Calculated properties

regular Si-Si bond with 2 added H atoms near the SiO2/Si0.75Ge0.25(001) interface, Si0.75Ge0.25 strained to Si, Si0.75Ge0.25 side of interface 1, d = 1.6 Å by r2SCAN meta-GGA (remark: one site in one model; the defect moves or rebonds away from this site; not checked against measurements) -> binding energy (positive if bound) relative to 2 free H atoms (charge +2 before and after) 4.47 eV
amorphous In-Ga-Zn oxide (In:Ga:Zn = 1:3:6), Zn atom (bonded to 4 O; 1.99 Å from the defect) at an O vacancy (charge 0; the missing O was bonded to 1 Ga and 3 Zn; nearest metals Zn at 1.5 Å, Ga at 1.6 Å, Zn at 2.0 Å, Zn at 2.7 Å and Zn at 3.5 Å) by r2SCAN meta-GGA (remark: such values missed their lab check; a learned potential made the glass) -> quadrupole coupling C_Q of ⁶⁷Zn -10.8 MHz, field-gradient asymmetry η 0.25